First-principles data

Formula & Space group & Functional & Volume [Å³/atom] \\
\hline
AgAuS$_8$V$_4$ & Cm, monoclinic & SevenNet-0 (machine-learned potential) & 19.4 \\